The gallium-nickel pair (Ga_Si–Niᵢ) in diamond cubic Si (charge -1, atom: Ni with 6 Si at 2.30 to 2.38 Å, part of the defect) was studied in PBEsol ΔSCF on r2SCAN geometries (remark: such values missed their lab check, which had only other elements; one k-point can split like atoms by about 0.3 eV), where its Ni 2p XPS chemical shift vs. interstitial Ni (q = 0) equals -0.38 eV.